Simulation summary

Crystal  Symmetry  Functional  Volume [Å³ per atom]
tetragonal InZnRh₂  P4/mmm  SCAN+rVV10  15
cubic GaIr₇  Fm3̄m  DFT-PBEsol  14